| Crystal | Symmetry | System | Functional | Remark | Result |
|---|---|---|---|---|---|
| Rb2AgInCl6 double perovskite | Fm-3m | - | PBE | doubtful | mean electronic relative permittivity 3.556; long-wavelength refractive index (mean over directions) 1.886 |
| PbSiGe2 | R3m | (11-20) surface, 4.2 Å film | PBEsol | - | electron affinity 4.4 eV |
| Ga3SbTe6 | - | freestanding sheet | PBE | doubtful | electron affinity 4.6 eV |
| Si2As2O | Cmc21 | (010) facet, slab thickness = 12.6 Å | PBEsol | - | electron affinity 4.5 eV |
| ReVS3Te | Pmn21 | sheet, 2 layers | PBE+D3(BJ) | doubtful | work function 3.8 eV |
| TaSbNbAsO10 | Amm2 | - | PBE | - | mean distance from Sb to its 5 nearest neighbours 1.954 Å |
| ordered In0.5Ga0.5N | R3m | C_{N} (next to 1 Ga and 3 In), sublattice concentration 1/14 | MACE-MPA-0 (machine-learned potential) | - | substitution energy 2.1 eV |
| FeSb2 (iron diantimonide) | - | (010)-oriented film, approximately 10 Å thick, with As on the outermost Sb sites | revPBE | - | work function 4.6 eV |
| ZrTiSe4 | - | sheet | PBEsol | - | electron affinity 5.3 eV |
| MoCo2B4 | Immm | (001) facet, slab thickness = 12.4 Å | PBEsol | - | density of states within about 0.2 eV of the Fermi level 0.399 states/eV per atom |
| VW3 | Cmmm | (010) facet, slab thickness = 4.4 Å | r²SCAN | - | work function 4.7 eV |
| HfMoN2 | P-6m2 | (11-20) surface, 8.9 Å film | PBE | - | work function 4.0 eV |
| Ge2InSbTe5 | P3m1 | Bi_{Te} (site 2 of 5), with 20% bismuth | rev-vdW-DF2 | - | lattice constant a 4.267 Å; lattice constant c 16.97 Å; mean distance from the doped site to its 3 nearest neighbours 2.796 Å; change in volume per atom -0.206 % |
| ZrTiGe2 | Amm2 | - | LDA | - | volume 17 Å³/atom |
| ordered Ge0.75Sn0.25 | P-4m2 | neutral Sn_{i}, 32-atom host supercell | r²SCAN | - | density of states within about 0.4 eV of the Fermi level 0.103 states/eV per atom |
| ordered Sb2Se0.5Te2.5 | P-1 | Ge_{Sb} (next to 2 Se and 4 Te), sublattice concentration 1/12 | PBE | doubtful: it includes the strain energy of another functional's geometry | substitution energy 0.3 eV |
| Zr2CSe | R-3m | Hf substituting for Zr, 1 in 14 | PBE | doubtful | density of states within about 0.4 eV of the Fermi level 0.312 states/eV per atom |
| InScTe3 | Cm | freestanding sheet, 2L | PBE+D3(BJ) | - | cleavage energy 0.5 J/m2 |
| NbW3S4Se4 | P3m1 | - | PBE | - | density of states within about 0.4 eV of the Fermi level 0.200 states/eV per atom |
| Ti2MoSi6 | C222 | - | r²SCAN | - | lattice constant a 4.684 Å; lattice constant b 8.121 Å; lattice constant c 6.485 Å; density 4.850 g/cm³; mean distance to the nearest neighbour 2.536 Å; shortest distance between two atoms 2.524 Å |
| Hf3SSe5 | P3m1 | - | r²SCAN+D3(BJ) | - | calculated widest gap near the Fermi level 0.797 eV; calculated gap between filled and empty levels 0.797 eV |
| ScAl2InO6 | Cm | - | LDA | doubtful: it includes the strain energy of another functional's geometry | energy of mixing from ScAl3O6 and ScIn3O6 in the Cm structure 38.55 meV/atom |
| rock-salt yttrium monoarsenide | - | (001) facet, slab thickness = 23.0 Å | r²SCAN+rVV10 | - | work function 4.1 eV |
| MoCrC2 | P-3m1 | - | revPBE | - | density of states within about 0.2 eV of the Fermi level 0.447 states/eV per atom; mean Fermi velocity 2.935 10⁵ m/s |